Computed values

Q: What does r²SCAN give for Ba₂Sr₆Pd (space group Fm3̄m)?
A: The m(Ba) is 0.04 μ_B.